{"formula": "gas-phase dissociative ionization e⁻ + Ta(NtBu)F → Ta(NtBu)⁺ + F + 2 e⁻", "xc": "B2GP-PLYP-D3(BJ)//ωB97X-D3(BJ)", "remark": "not checked against measurements; a ground state's spin is unsure", "thermochemical onset at 0 K [eV]": 12.84}
{"formula": "the gas-phase dissociative ionization e⁻ + Rh(allyl)2 → Rh(allyl)⁺ + allyl + 2 e⁻", "xc": "B2GP-PLYP-D3(BJ)//ωB97X-D3(BJ)", "remark": "not checked against measurements", "thermochemical onset at 0 K [eV]": 9.68}
{"formula": "gas-phase electron-impact dissociative ionization V(O)H₃ + e⁻ → O⁺ + VH₃ + 2e⁻", "xc": "PBE0-D3(BJ)//ωB97X-D3(BJ)", "remark": "not checked against measurements", "thermochemical onset at 0 K [eV]": 19.68}
{"formula": "the gas-phase dissociative electron attachment e⁻ + Ti(OEt)2 → Ti(OEt)⁻ + OEt", "xc": "ωB97M-V//ωB97X-D3(BJ)", "remark": "not checked against measurements; a structure keeps a stray imaginary mode", "thermochemical onset at 0 K [eV]": 4.06}
{"formula": "gas-phase dissociative ionization e⁻ + MoO(acac) → Mo(acac) + O⁺ + 2 e⁻", "case": "acac: acetylacetonato", "xc": "PBE0-D3(BJ)//ωB97X-D3(BJ)", "remark": "not checked against measurements; a ground state's spin is unsure", "thermochemical onset at 0 K [eV]": 20.85}
{"formula": "gas-phase dissociative electron attachment e⁻ + AlHPh → AlPh⁻ + H", "xc": "B2GP-PLYP-D3(BJ)//ωB97X-D3(BJ)", "remark": "not checked against measurements", "thermochemical onset at 0 K [eV]": 1.73}
{"formula": "dipolar dissociation (DD) channel e⁻ + C₆F₁₂O → [C₂F₅]⁻ + [(CF₃)₂CFCO]⁺ + e⁻ (gas phase)", "case": "parent molecule: perfluoro(2-methyl-3-pentanone)", "xc": "PBE0-D3(BJ)//ωB97X-D3(BJ)", "remark": "not checked against measurements", "thermochemical onset at 0 K [eV]": 10.00}
{"formula": "the gas-phase ion-pair formation e⁻ + GaH2(NEtMe) → GaH(NEtMe)⁺ + H⁻ + e⁻", "xc": "B2GP-PLYP-D3(BJ)//ωB97X-D3(BJ)", "remark": "not checked against measurements", "thermochemical onset at 0 K [eV]": 9.15}
{"formula": "gas-phase dissociative electron attachment e⁻ + SnMe2(NH2) → SnMe(NH2)⁻ + CH3", "xc": "B2GP-PLYP-D3(BJ)//ωB97X-D3(BJ)", "remark": "not checked against measurements", "thermochemical onset at 0 K [eV]": 0.84}
{"formula": "gas-phase dissociative ionization e⁻ + TaEtCl → TaEt + Cl⁺ + 2 e⁻", "xc": "r2SCAN-D4//ωB97X-D3(BJ)", "remark": "not checked against measurements; a ground state's spin is unsure", "thermochemical onset at 0 K [eV]": 18.49}
{"formula": "Ta(SH)⁻ + SH channel of dissociative attachment to Ta(SH)₂ in the gas phase", "xc": "CCSD(T)//ωB97X-D3(BJ)", "remark": "not checked against measurements; a ground state's spin is unsure", "thermochemical onset at 0 K [eV]": 2.91}
{"formula": "the gas-phase ion-pair formation e⁻ + GeCl(NH2)3 → GeCl(NH2)2⁺ + NH2⁻ + e⁻", "xc": "r2SCAN-D4//ωB97X-D3(BJ)", "remark": "not checked against measurements", "thermochemical onset at 0 K [eV]": 9.84}
{"formula": "the gas-phase ion-pair formation e⁻ + MoCl6 → MoCl5⁺ + Cl⁻ + e⁻", "xc": "ωB97M-V//ωB97X-D3(BJ)", "remark": "not checked against measurements", "thermochemical onset at 0 K [eV]": 6.80}
{"formula": "the gas-phase dissociative electron attachment e⁻ + GeMeCl3 → GeCl3 + CH3⁻", "xc": "ωB97M-V//ωB97X-D3(BJ)", "remark": "not checked against measurements", "thermochemical onset at 0 K [eV]": 3.29}
{"formula": "EI fragmentation of gaseous P(SH) to P⁺ (P(SH) + e⁻ → P⁺ + SH + 2e⁻)", "xc": "CCSD(T)//ωB97X-D3(BJ)", "remark": "not checked against measurements; a ground state's spin is unsure", "thermochemical onset at 0 K [eV]": 13.08}
{"formula": "gas-phase electron-impact dissociative ionization LaCl + e⁻ → La⁺ + Cl + 2e⁻", "xc": "ωB97M-V//ωB97X-D3(BJ)", "remark": "not checked against measurements; a ground state's spin is unsure; spin-contaminated; an atom's spin-orbit lowering may be too small", "thermochemical onset at 0 K [eV]": 10.61}
{"formula": "gas-phase electron-impact dissociative ionization OsF₄ + e⁻ → F⁺ + OsF₃ + 2e⁻", "xc": "r2SCAN-D4//ωB97X-D3(BJ)", "remark": "not checked against measurements; a ground state's spin is unsure", "thermochemical onset at 0 K [eV]": 22.00}
{"formula": "the gas-phase dissociative electron attachment e⁻ + NiBr(NH2) → Ni(NH2) + Br⁻", "xc": "B2GP-PLYP-D3(BJ)//ωB97X-D3(BJ)", "remark": "not checked against measurements; spin-contaminated; an electronic state is unsure", "thermochemical onset at 0 K [eV]": 0.86}
{"formula": "gas-phase dissociative ionization e⁻ + GeCl3(OiPr) → GeCl2(OiPr)⁺ + Cl + 2 e⁻", "xc": "r2SCAN-D4//ωB97X-D3(BJ)", "remark": "not checked against measurements", "thermochemical onset at 0 K [eV]": 11.68}
{"formula": "gas-phase dissociative electron attachment e⁻ + TiCl(OMe) → Ti(OMe) + Cl⁻", "xc": "B2GP-PLYP-D3(BJ)//ωB97X-D3(BJ)", "remark": "not checked against measurements; a ground state's spin is unsure", "thermochemical onset at 0 K [eV]": 1.87}
{"formula": "gas-phase dissociative electron attachment e⁻ + PO(OMe) → PO + OCH3⁻", "xc": "r2SCAN-D4//ωB97X-D3(BJ)", "remark": "not checked against measurements", "thermochemical onset at 0 K [eV]": 2.73}
{"formula": "the gas-phase dissociative electron attachment e⁻ + mmp → CH3OCH2C(CH3)2 + O⁻", "case": "parent molecule: 1-methoxy-2-methyl-2-propoxyl radical", "xc": "r2SCAN-D4//ωB97X-D3(BJ)", "remark": "not checked against measurements", "thermochemical onset at 0 K [eV]": 2.54}
{"formula": "gas-phase ion-pair formation e⁻ + GeF4(NMe3) → GeF3(NMe3)⁺ + F⁻ + e⁻", "xc": "ωB97M-V//ωB97X-D3(BJ)", "remark": "not checked against measurements", "thermochemical onset at 0 K [eV]": 8.24}
{"formula": "electron-induced dipolar dissociation of gaseous SeO₂Cl into O⁻ and SeOCl⁺", "xc": "PBE0-D3(BJ)//ωB97X-D3(BJ)", "remark": "not checked against measurements", "thermochemical onset at 0 K [eV]": 10.65}